Relaxed structures from a DFT study of these cases:
- an O vacancy with added F near the interface of SiO2 on the polar faces of 4H-SiC (model 3)
- an O vacancy near the interface of SiO2 on the polar faces of 4H-SiC (model 3)

They can include metastable forms and reference structures, such as a clean host or a free molecule. Learned potentials proposed many of the starting structures, and made any amorphous part.

A periodic cell (C91FH8O62Si119, charge -1), relaxed in r2SCAN:
281
Lattice="11.0972 0 0 -0.4268 11.089 0 -0.2774 0.1456 26.3739" pbc="T T T"
C 8.041 0.782 0.642
C 4.131 4.502 0.606
C 3.273 7.481 0.578
C 0.043 0.101 0.705
C 5.028 1.537 0.701
C 10.14 3.028 0.729
C 7.141 3.756 0.67
C 1.155 5.232 0.742
C 0.327 8.189 0.748
C 5.487 9.656 0.682
C 1.984 2.232 0.818
C 9.294 5.977 0.774
C 6.312 6.71 0.764
C 8.5 8.981 0.781
C 2.397 10.442 0.795
Si 9.77 1.274 1.247
Si 6.75 2.016 1.284
Si 3.732 2.771 1.263
Si 8.851 4.251 1.302
Si 5.858 4.982 1.293
Si 2.869 5.745 1.254
Si -0.108 6.475 1.338
Si 8.028 7.215 1.329
Si 5.009 7.946 1.29
Si 2.023 8.679 1.321
Si 10.226 9.478 1.34
Si 7.172 10.189 1.341
Si 4.174 10.897 1.268
Si 0.729 3.519 1.36
Si 1.617 0.558 1.6
C 9.728 1.289 3.189
C 6.73 2.026 3.188
C 3.732 2.775 3.184
C 0.742 3.518 3.247
C 8.855 4.249 3.206
C 5.862 4.985 3.19
C 2.885 5.738 3.173
C -0.099 6.475 3.232
C 8.016 7.225 3.221
C 5.006 7.947 3.193
C 2.036 8.682 3.228
C 10.173 9.442 3.244
C 7.163 10.17 3.225
C 4.162 10.899 3.191
C 1.611 0.556 3.399
Si 6.3 0.304 3.83
Si 8.44 2.518 3.821
Si 5.445 3.261 3.816
Si 2.459 4.013 3.828
Si 7.577 5.485 3.824
Si 4.585 6.222 3.82
Si 1.609 6.959 3.846
Si 6.722 8.441 3.832
Si 3.737 9.178 3.841
Si 8.878 10.664 3.847
Si 3.34 1.057 3.876
Si 0.307 1.803 3.895
Si 10.561 4.754 3.852
Si 9.725 7.714 3.852
Si 0.762 9.898 3.917
C 6.299 0.301 5.732
C 8.436 2.521 5.729
C 5.446 3.263 5.72
C 2.462 4.01 5.734
C 7.577 5.484 5.728
C 4.586 6.223 5.723
C 1.61 6.961 5.749
C 6.72 8.436 5.733
C 3.736 9.18 5.745
C 3.327 1.053 5.768
C 0.319 1.796 5.781
C 10.569 4.753 5.751
C 9.719 7.707 5.754
C 0.758 9.908 5.801
C 8.868 10.655 5.751
Si 6.725 2.028 6.342
Si 8.862 4.252 6.349
Si 5.866 4.991 6.342
Si 1.608 0.56 6.393
Si 9.711 1.292 6.372
Si 3.742 2.781 6.362
Si 0.755 3.523 6.377
Si 2.886 5.731 6.366
Si -0.097 6.477 6.376
Si 8.008 7.21 6.354
Si 5.012 7.944 6.359
Si 2.038 8.678 6.395
Si 10.142 9.424 6.397
Si 7.156 10.156 6.357
Si 4.17 10.901 6.372
C 6.72 2.023 8.23
C 3.733 2.778 8.249
C 8.869 4.254 8.235
C 5.861 4.992 8.233
C 8.013 7.21 8.245
C 1.603 0.559 8.293
C 9.714 1.286 8.254
C 0.759 3.52 8.271
C 2.881 5.732 8.262
C -0.092 6.483 8.273
C 5.008 7.94 8.254
C 2.033 8.682 8.291
C 10.143 9.426 8.295
C 7.156 10.146 8.252
C 4.161 10.897 8.26
Si 7.154 3.758 8.832
Si 10.987 0.063 8.924
Si 8.007 0.787 8.858
Si 5.002 1.542 8.868
Si 2.038 2.289 8.913
Si 10.144 3.009 8.87
Si 4.151 4.496 8.883
Si 1.178 5.246 8.907
Si 9.297 5.986 8.875
Si 6.306 6.719 8.862
Si 3.304 7.446 8.916
Si 0.327 8.203 8.939
Si 8.441 8.922 8.913
Si 5.444 9.663 8.879
Si 2.456 10.408 8.911
C 7.998 0.774 10.734
C 7.157 3.759 10.697
C 6.314 6.72 10.744
C 10.979 0.07 10.839
C 4.99 1.54 10.755
C 2.04 2.294 10.825
C 10.144 2.998 10.752
C 4.141 4.495 10.78
C 1.171 5.248 10.81
C 9.313 5.989 10.764
C 3.295 7.439 10.83
C 8.451 8.911 10.832
C 5.439 9.655 10.767
C 2.451 10.412 10.809
C 0.332 8.216 10.865
Si 6.718 2.026 11.284
Si 8.875 4.252 11.309
Si 5.87 4.99 11.306
Si 1.602 0.565 11.438
Si 9.662 1.298 11.426
Si 0.734 3.522 11.411
Si 8.019 7.165 11.435
Si 5.019 7.925 11.39
Si 7.15 10.143 11.388
Si 4.167 10.896 11.392
Si 3.756 2.784 11.467
Si 2.867 5.708 11.473
Si -0.091 6.484 11.464
Si 2.045 8.703 11.491
Si 10.144 9.444 11.515
C 6.711 2.005 13.096
C 8.899 4.262 13.131
C 5.852 4.995 13.123
C 1.602 0.596 13.322
C 0.703 3.526 13.293
C 5.024 7.89 13.264
C 7.135 10.118 13.265
C 4.186 10.89 13.277
C 9.608 1.307 13.353
C 2.859 5.685 13.435
C -0.068 6.494 13.386
C 8.023 7.119 13.363
C 2.076 8.73 13.429
C 3.787 2.789 13.451
C 10.148 9.469 13.482
Si 6.318 0.341 13.779
Si 0.235 1.802 13.843
Si 6.735 8.36 13.848
Si 3.356 1.03 13.923
Si 8.279 2.662 13.862
Si 5.644 3.309 13.893
Si 10.505 4.766 13.89
Si 7.531 5.274 13.883
Si 4.627 6.147 13.863
Si 2.382 3.922 14.045
Si 1.646 7.005 14.039
Si 9.71 7.691 14.019
Si 3.85 9.168 13.968
Si 8.771 10.671 14.006
Si 0.801 10.001 14.071
C 7.16 3.737 15.111
O 6.438 0.563 15.395
O 3.417 0.843 15.546
O 0.088 1.869 15.455
O 10.19 4.823 15.518
O 4.844 5.945 15.472
H 9.695 7.658 15.502
O 6.699 8.253 15.473
O 4.221 9.145 15.6
O 8.446 10.691 15.64
O 2.043 3.642 15.678
O 1.771 7.208 15.674
O 1.004 10.25 15.716
H 7.165 3.729 16.196
Si 1.007 2.65 16.526
Si 5.543 8.742 16.501
Si 7.098 11.115 16.469
Si 2.393 0.167 16.604
Si 10.494 4.877 17.108
Si 4.702 6.035 17.073
Si 1.852 6.756 17.23
O 1.702 1.452 17.34
O 6.289 9.951 17.282
O 7.894 1.207 17.481
O -0.01 3.425 17.513
O 0.579 5.864 17.478
O 3.165 5.869 17.485
O 5.208 7.522 17.507
O 5.494 4.83 17.771
O 2.707 10.521 17.817
O 9.308 5.481 18.029
O 1.807 7.846 18.416
Si 7.608 1.663 18.994
O 7.035 3.178 19.016
Si 5.708 4.082 19.194
Si 2.57 10.508 19.438
Si 9.605 6.226 19.476
O 10.508 7.592 19.451
O 4.452 3.147 19.607
O 6.521 0.678 19.699
Si 0.901 8.191 19.737
O 9.001 1.591 19.796
O 1.147 9.803 19.843
O 3.823 9.585 19.905
O 8.152 6.651 20.016
O 3.064 0.915 20.067
O 5.93 5.226 20.305
O 10.365 5.093 20.363
O 5.869 7.875 20.504
Si 3.841 2.165 20.762
Si 6.738 6.543 20.784
Si 4.771 8.937 21.048
O 1.383 7.573 21.159
Si 6.287 0.608 21.322
Si 9.108 1.551 21.42
O 5.027 1.557 21.678
O 2.903 3.041 21.736
Si 10.35 4.421 21.842
O 5.545 10.171 21.758
O 10.084 0.391 21.895
O 9.568 3.024 21.885
O 7.601 1.257 21.986
O 2.871 5.684 22.07
O 3.815 8.137 22.064
Si 2.489 7.247 22.297
O 7.039 6.335 22.358
O 0.72 4.23 22.461
Si 2.32 4.261 22.618
O 9.56 5.471 22.76
O 8.274 9.72 23.173
Si 8.205 5.988 23.419
F -0.516 9.426 23.408
Si 9.639 10.779 23.387
O 2.035 7.522 23.861
O 0.324 0.539 24.017
O 2.732 4.197 24.197
O 8.604 7.295 24.244
O 9.082 0.653 24.424
Si 7.918 8.74 24.361
O 7.719 4.935 24.518
O 5.278 4.039 24.627
O 6.328 8.529 24.611
O 7.257 2.406 24.656
O 3.889 9.137 24.706
O 5.94 11.095 24.675
O 4.127 6.391 24.768
Si 3.182 7.705 25.042
Si 7.676 0.919 25.122
Si 3.944 4.803 25.106
Si 6.779 3.825 25.188
Si 5.333 9.682 25.199
Si 0.835 0.594 25.495
O 8.48 9.393 25.747
O 1.416 2.131 25.773
O 1.728 10.685 25.75
H 4.743 1.672 25.976
H 9.914 3.2 26.004
H 0.827 5.346 26.017
H 6.055 6.86 26.044
H 0.041 8.346 26.022
H 9.039 6.152 26.057

A periodic cell (C91FH8O62Si119, net moment 1 μB), relaxed in r2SCAN:
281
Lattice="11.0972 0 0 -0.4268 11.089 0 -0.2774 0.1456 26.3739" pbc="T T T"
C 4.13 4.491 0.609
C 3.32 7.476 0.6
C 0.048 0.041 0.733
C 8.046 0.786 0.664
C 5.043 1.52 0.693
C 1.985 2.153 0.724
C 10.145 3.002 0.715
C 7.133 3.751 0.678
C 1.18 5.208 0.734
C 5.534 9.644 0.68
C 9.314 5.956 0.776
C 6.33 6.703 0.757
C 0.356 8.162 0.766
C 8.527 8.974 0.803
C 2.44 10.424 0.805
Si 3.74 2.757 1.233
Si 9.771 1.257 1.268
Si 6.75 2.021 1.307
Si 0.726 3.499 1.335
Si 8.849 4.236 1.304
Si 5.855 4.979 1.298
Si 2.888 5.74 1.269
Si 8.042 7.196 1.328
Si 5.033 7.937 1.302
Si 4.223 10.878 1.28
Si -0.092 6.445 1.352
Si 2.048 8.628 1.356
Si 10.239 9.427 1.392
Si 7.192 10.181 1.361
Si 1.608 0.525 1.625
C 9.742 1.267 3.19
C 6.737 2.012 3.195
C 3.732 2.752 3.158
C 0.761 3.487 3.217
C 8.866 4.228 3.201
C 5.869 4.974 3.19
C 2.897 5.724 3.179
C -0.083 6.452 3.236
C 8.031 7.209 3.217
C 5.028 7.936 3.199
C 2.054 8.666 3.242
C 7.182 10.156 3.234
C 4.181 10.881 3.192
C 10.191 9.417 3.269
C 1.624 0.534 3.404
Si 6.315 0.289 3.845
Si 8.447 2.502 3.83
Si 5.449 3.25 3.815
Si 2.472 3.996 3.826
Si 7.585 5.469 3.829
Si 4.597 6.211 3.83
Si 6.738 8.425 3.845
Si 3.358 1.04 3.88
Si 0.316 1.786 3.904
Si 10.572 4.731 3.851
Si 1.622 6.937 3.863
Si 9.735 7.687 3.87
Si 3.759 9.161 3.855
Si 0.776 9.874 3.941
Si 8.89 10.643 3.867
C 6.31 0.285 5.736
C 8.445 2.504 5.727
C 5.45 3.248 5.713
C 2.47 3.992 5.726
C 10.581 4.732 5.742
C 7.587 5.468 5.724
C 4.596 6.21 5.724
C 6.733 8.421 5.737
C 3.748 9.166 5.749
C 3.337 1.037 5.764
C 0.329 1.78 5.778
C 1.62 6.947 5.753
C 9.729 7.688 5.759
C 0.77 9.893 5.81
C 8.879 10.64 5.757
Si 6.731 2.014 6.348
Si 5.875 4.977 6.346
Si 1.62 0.546 6.403
Si 9.72 1.277 6.381
Si 3.75 2.765 6.367
Si 0.766 3.507 6.382
Si 8.871 4.235 6.352
Si 2.897 5.715 6.371
Si -0.087 6.459 6.383
Si 8.016 7.193 6.365
Si 5.024 7.929 6.369
Si 2.051 8.663 6.407
Si 10.152 9.407 6.41
Si 7.165 10.14 6.369
Si 4.18 10.886 6.381
C 6.725 2.012 8.227
C 3.738 2.765 8.245
C 8.876 4.24 8.23
C 5.869 4.979 8.229
C 8.018 7.196 8.245
C 1.61 0.548 8.292
C 9.721 1.273 8.254
C 0.765 3.506 8.266
C 2.888 5.717 8.258
C -0.087 6.468 8.27
C 5.016 7.927 8.254
C 2.041 8.669 8.291
C 10.149 9.413 8.296
C 7.162 10.133 8.254
C 4.168 10.885 8.259
Si 7.16 3.747 8.837
Si 10.994 0.051 8.931
Si 8.012 0.775 8.863
Si 5.008 1.529 8.873
Si 2.045 2.277 8.919
Si 10.15 2.997 8.875
Si 4.16 4.481 8.884
Si 1.185 5.232 8.907
Si 9.301 5.971 8.876
Si 6.312 6.705 8.869
Si 3.312 7.432 8.919
Si 0.334 8.19 8.942
Si 8.448 8.909 8.921
Si 5.449 9.65 8.886
Si 2.463 10.397 8.916
C 8.001 0.765 10.731
C 7.159 3.75 10.699
C 6.316 6.709 10.745
C -0.115 0.061 10.838
C 4.993 1.529 10.755
C 2.043 2.286 10.824
C 10.146 2.989 10.75
C 4.149 4.481 10.772
C 1.174 5.236 10.799
C 9.311 5.976 10.755
C 3.298 7.428 10.823
C 8.455 8.9 10.832
C 5.441 9.645 10.768
C 2.454 10.405 10.804
C 0.334 8.206 10.856
Si 6.719 2.018 11.288
Si 8.877 4.242 11.316
Si 5.872 4.982 11.316
Si 1.605 0.557 11.444
Si 9.664 1.289 11.428
Si 0.735 3.515 11.414
Si -0.096 6.471 11.447
Si 8.021 7.154 11.439
Si 5.02 7.913 11.395
Si 7.153 10.134 11.391
Si 4.168 10.886 11.397
Si 3.759 2.776 11.473
Si 2.874 5.693 11.463
Si 2.049 8.697 11.486
Si 10.149 9.435 11.52
C 6.71 1.998 13.096
C 8.898 4.253 13.137
C 5.849 4.989 13.133
C 1.603 0.591 13.322
C 9.607 1.299 13.345
C 0.699 3.522 13.29
C -0.081 6.482 13.346
C 5.023 7.88 13.265
C 7.136 10.111 13.261
C 4.183 10.881 13.279
C 3.786 2.783 13.449
C 2.862 5.668 13.4
C 8.024 7.11 13.361
C 2.077 8.722 13.411
C 10.153 9.463 13.481
Si 6.316 0.332 13.775
Si 0.232 1.798 13.841
Si 6.736 8.354 13.846
Si 3.355 1.028 13.929
Si 8.277 2.654 13.866
Si 5.641 3.301 13.899
Si 10.503 4.767 13.901
Si 7.53 5.266 13.891
Si 4.617 6.141 13.875
Si 2.376 3.918 14.044
Si 1.632 6.979 13.961
Si 9.715 7.683 14.012
Si 3.848 9.156 13.972
Si 8.773 10.665 14.005
Si 0.81 9.995 14.079
C 7.157 3.729 15.117
O 6.432 0.556 15.387
O 0.065 1.88 15.446
O 3.419 0.864 15.549
O 10.197 4.867 15.529
O 4.8 5.946 15.491
H 9.712 7.642 15.492
O 6.705 8.261 15.466
O 1.708 7.11 15.571
O 4.219 9.128 15.603
O 8.447 10.701 15.636
O 2.024 3.652 15.674
O 1.033 10.257 15.715
H 7.16 3.72 16.203
Si 0.975 2.665 16.525
Si 5.553 8.746 16.503
Si 7.094 11.114 16.461
Si 2.4 0.191 16.618
Si 10.488 4.903 17.134
Si 4.67 6.08 17.1
Si 1.789 6.815 17.146
O 1.673 1.468 17.33
O 6.295 9.956 17.28
O 7.858 1.212 17.476
O -0.062 3.422 17.506
O 0.615 5.827 17.522
O 3.137 6.035 17.528
O 5.263 7.534 17.52
O 5.423 4.859 17.816
O 2.745 10.625 17.853
O 1.563 8.132 18.01
O 9.31 5.518 18.063
Si 7.525 1.647 18.979
O 6.969 3.162 19.006
Si 5.671 4.104 19.227
O 10.491 7.658 19.433
Si 9.56 6.327 19.49
Si 0.942 8.222 19.526
Si 2.538 10.572 19.468
O 6.46 0.657 19.712
O 4.413 3.183 19.653
O 8.924 1.57 19.79
O 1.123 9.835 19.824
O 3.798 9.664 19.936
O 8.078 6.787 19.969
O 2.992 0.975 20.137
O 5.976 5.211 20.359
O 10.266 5.221 20.465
O 1.861 7.374 20.507
O 5.671 7.819 20.671
Si 3.796 2.219 20.815
Si 6.702 6.587 20.805
Si 4.568 8.925 21.155
Si 6.199 0.558 21.328
Si 8.978 1.655 21.394
O 4.996 1.57 21.701
O 2.925 3.142 21.808
O 9.265 3.168 21.826
O 5.454 10.143 21.827
Si 10.263 4.436 21.876
O 10.12 0.685 21.997
O 7.563 1.13 22.01
O 2.451 5.788 22.224
Si 2.07 7.407 22.229
O 3.494 8.295 22.167
F 0.557 8.037 22.331
O 7.142 6.405 22.36
O 0.587 3.962 22.459
Si 2.167 4.292 22.666
O 9.616 5.424 22.96
O 8.763 9.636 23.244
Si 9.524 11.052 23.415
Si 8.227 6.004 23.466
O 1.997 7.51 24.047
O -0.098 11.027 24.095
O 2.635 4.197 24.254
O 8.694 7.285 24.32
Si 8.095 8.747 24.412
O 9.072 0.802 24.483
O 6.491 8.642 24.533
O 5.202 3.956 24.645
O 7.589 5.032 24.565
O 7.257 2.467 24.658
O 3.994 9.094 24.729
O 5.966 11.133 24.684
O 4.195 6.363 24.788
Si 3.224 7.675 25.03
Si 3.897 4.794 25.091
Si 7.626 1 25.174
Si 6.713 3.861 25.197
Si 5.409 9.683 25.186
Si 0.809 0.385 25.546
O 1.408 1.953 25.718
O 8.583 9.439 25.791
O 1.795 10.62 25.795
H 4.772 1.65 25.968
H 9.898 3.173 25.99
H 0.861 5.359 26.008
H 6.061 6.846 26.037
H 0.088 8.303 26.041
H 9.069 6.126 26.061

A periodic cell (C91FH8O62Si119, net moment 1 μB), relaxed in r2SCAN:
281
Lattice="11.0972 0 0 -0.4268 11.089 0 -0.2774 0.1456 26.3739" pbc="T T T"
C 8.028 0.791 0.645
C 4.107 4.498 0.594
C 3.271 7.486 0.566
C 0.03 0.048 0.731
C 5.022 1.526 0.683
C 1.956 2.17 0.726
C 10.124 3.011 0.708
C 7.118 3.76 0.662
C 1.15 5.217 0.726
C 6.303 6.707 0.743
C 5.505 9.648 0.654
C 9.289 5.967 0.763
C 0.329 8.171 0.769
C 8.505 8.971 0.788
C 2.414 10.418 0.818
Si 3.713 2.759 1.221
Si 2.859 5.743 1.25
Si 9.758 1.264 1.255
Si 6.733 2.028 1.289
Si 0.712 3.502 1.322
Si 8.832 4.244 1.293
Si 5.837 4.981 1.285
Si -0.117 6.454 1.344
Si 8.018 7.2 1.323
Si 5.006 7.943 1.276
Si 7.171 10.185 1.337
Si 4.192 10.885 1.266
Si 2.022 8.65 1.353
Si 10.216 9.44 1.385
Si 1.603 0.538 1.611
C 9.727 1.275 3.184
C 6.724 2.019 3.183
C 3.717 2.759 3.151
C 0.745 3.496 3.212
C 8.851 4.236 3.195
C 5.853 4.98 3.18
C 2.879 5.732 3.165
C -0.102 6.458 3.232
C 8.013 7.213 3.213
C 5.006 7.941 3.18
C 2.037 8.668 3.242
C 7.165 10.161 3.217
C 4.167 10.888 3.184
C 10.173 9.423 3.265
C 1.61 0.542 3.398
Si 6.3 0.296 3.832
Si 8.434 2.51 3.821
Si 5.434 3.256 3.805
Si 2.456 4.003 3.817
Si 10.558 4.737 3.845
Si 7.571 5.474 3.822
Si 4.58 6.217 3.818
Si 6.72 8.431 3.831
Si 3.741 9.168 3.846
Si 3.342 1.047 3.873
Si 0.304 1.793 3.896
Si 1.605 6.944 3.857
Si 9.72 7.694 3.865
Si 0.762 9.883 3.934
Si 8.874 10.651 3.857
C 6.302 0.292 5.728
C 8.437 2.512 5.723
C 5.442 3.255 5.708
C 2.462 4.001 5.722
C 10.572 4.739 5.741
C 7.578 5.475 5.721
C 4.586 6.216 5.718
C 6.722 8.427 5.729
C 3.739 9.172 5.744
C 3.329 1.045 5.76
C 0.321 1.788 5.776
C 1.61 6.952 5.752
C 9.72 7.694 5.758
C 0.761 9.9 5.808
C 8.87 10.647 5.752
Si 6.724 2.021 6.341
Si 8.864 4.243 6.35
Si 5.866 4.983 6.342
Si 1.612 0.553 6.4
Si 9.713 1.284 6.377
Si 3.742 2.773 6.363
Si 0.759 3.515 6.38
Si 2.888 5.721 6.369
Si -0.094 6.465 6.384
Si 8.008 7.199 6.361
Si 5.015 7.935 6.364
Si 2.042 8.669 6.405
Si 10.144 9.414 6.407
Si 7.157 10.147 6.363
Si 4.173 10.893 6.375
C 6.723 2.02 8.224
C 3.735 2.774 8.245
C 8.875 4.25 8.232
C 5.865 4.986 8.229
C 8.017 7.203 8.246
C 1.607 0.556 8.293
C 9.719 1.282 8.253
C 0.764 3.516 8.27
C 2.884 5.726 8.261
C -0.087 6.476 8.275
C 5.012 7.934 8.253
C 2.037 8.675 8.294
C 10.148 9.42 8.298
C 7.16 10.14 8.251
C 4.165 10.892 8.257
Si 7.161 3.754 8.835
Si 10.992 0.058 8.932
Si 8.011 0.782 8.861
Si 5.007 1.537 8.871
Si 2.043 2.285 8.922
Si 10.15 3.005 8.878
Si 4.156 4.49 8.889
Si 1.184 5.241 8.919
Si 9.304 5.98 8.886
Si 6.312 6.713 8.868
Si 3.31 7.439 8.925
Si 8.447 8.915 8.922
Si 5.448 9.657 8.883
Si 2.461 10.403 8.917
Si 0.333 8.195 8.951
C 8.005 0.773 10.73
C 7.168 3.759 10.697
C 6.322 6.718 10.744
C -0.112 0.068 10.84
C 4.996 1.539 10.752
C 2.045 2.295 10.829
C 10.151 2.998 10.756
C 4.149 4.494 10.779
C 1.18 5.247 10.819
C 9.323 5.987 10.771
C 3.301 7.437 10.833
C 8.459 8.908 10.833
C 5.445 9.653 10.765
C 2.456 10.411 10.808
C 0.338 8.212 10.871
Si 6.724 2.028 11.288
Si 8.885 4.254 11.329
Si 5.878 4.99 11.312
Si 1.606 0.567 11.448
Si 9.667 1.299 11.435
Si 0.738 3.526 11.433
Si 8.026 7.163 11.447
Si 5.026 7.924 11.399
Si 7.156 10.143 11.392
Si 4.171 10.896 11.396
Si 3.762 2.786 11.477
Si 2.876 5.708 11.492
Si -0.083 6.482 11.491
Si 2.052 8.704 11.504
Si 10.15 9.443 11.529
C 6.722 2.006 13.093
C 8.918 4.264 13.149
C 5.866 4.991 13.121
C 1.609 0.599 13.325
C 0.708 3.533 13.308
C 5.037 7.888 13.267
C 7.146 10.12 13.259
C 4.193 10.89 13.272
C 9.617 1.309 13.352
C 3.797 2.79 13.448
C 2.877 5.683 13.447
C -0.053 6.496 13.41
C 8.036 7.117 13.368
C 2.089 8.734 13.431
C 10.158 9.472 13.486
Si 6.323 0.341 13.774
Si 3.363 1.034 13.926
Si 0.241 1.81 13.86
Si 8.285 2.667 13.875
Si 5.652 3.309 13.9
Si 7.54 5.272 13.9
Si 4.648 6.146 13.879
Si 6.747 8.364 13.853
Si 10.511 4.776 13.962
Si 9.721 7.695 14.042
Si 3.863 9.169 13.98
Si 8.779 10.677 14.012
Si 2.388 3.921 14.067
Si 1.667 7.011 14.065
Si 0.814 10.006 14.084
C 7.162 3.736 15.117
O 6.432 0.56 15.383
O 3.43 0.856 15.542
O 0.083 1.875 15.465
O 4.92 5.945 15.475
H 9.695 7.674 15.521
O 6.725 8.277 15.471
O 10.192 4.846 15.576
O 4.248 9.149 15.602
O 8.449 10.713 15.637
O 2.05 3.628 15.683
O 1.84 7.236 15.681
O 1.025 10.261 15.719
H 7.172 3.736 16.202
Si 5.571 8.751 16.511
Si 7.096 11.13 16.462
Si 2.409 0.187 16.609
Si 0.989 2.667 16.551
Si 4.779 6.033 17.084
Si 10.505 4.925 17.212
Si 1.927 6.748 17.239
O 1.701 1.458 17.341
O 6.304 9.969 17.285
O 7.856 1.257 17.444
O 0.714 5.79 17.435
O -0.028 3.421 17.537
O 3.246 5.859 17.471
O 5.259 7.529 17.511
O 5.57 4.83 17.787
O 2.76 10.559 17.808
O 9.411 5.557 18.156
O 1.917 7.848 18.416
Si 7.582 1.654 18.97
O 7.031 3.163 19.107
Si 5.695 4.075 19.218
O 10.56 7.654 19.182
Si 2.569 10.527 19.423
O 4.437 3.1 19.542
Si 0.889 8.22 19.646
O 6.522 0.631 19.67
O 8.994 1.513 19.746
Si 9.543 6.427 19.715
O 7.884 6.542 19.668
O 1.134 9.838 19.77
O 3.809 9.608 19.925
O 3.042 0.918 20.095
O 10.34 5.124 20.427
O 5.776 5.18 20.386
O 5.792 7.833 20.547
Si 3.857 2.165 20.741
Si 6.686 6.494 20.711
O 1.321 7.65 21.126
Si 4.722 8.912 21.061
F 9.493 7.225 21.241
Si 6.275 0.554 21.284
Si 9.063 1.605 21.35
O 5.057 1.547 21.645
O 2.988 3.066 21.756
O 9.392 3.086 21.808
Si 10.327 4.402 21.85
O 5.532 10.135 21.777
O 10.165 0.604 21.973
O 7.628 1.124 21.971
O 2.705 5.699 22.093
O 3.742 8.139 22.079
O 7.158 6.28 22.259
Si 2.391 7.28 22.271
O 0.689 4.002 22.416
Si 2.266 4.229 22.601
O 9.645 5.26 23.028
O 8.716 9.647 23.24
Si 8.261 5.963 23.377
Si 9.509 11.037 23.414
O 1.984 7.585 23.867
O -0.119 10.99 24.106
O 2.655 4.19 24.204
O 8.697 7.272 24.213
Si 8.07 8.713 24.379
O 9.064 0.82 24.464
O 7.572 5.069 24.54
O 6.461 8.615 24.522
O 7.225 2.474 24.64
O 5.203 4.002 24.63
O 4.083 6.38 24.745
O 3.964 9.103 24.678
O 5.966 11.122 24.656
Si 3.17 7.713 25.008
Si 3.883 4.795 25.082
Si 7.614 1.01 25.15
Si 6.72 3.889 25.172
Si 5.392 9.68 25.16
Si 0.805 0.382 25.544
O 1.373 1.956 25.702
O 8.567 9.387 25.77
O 1.76 10.577 25.785
H 4.752 1.657 25.958
H 9.882 3.182 25.983
H 0.82 5.355 26
H 9.037 6.135 26.045
H 6.052 6.846 26.021
H 0.047 8.325 26.044
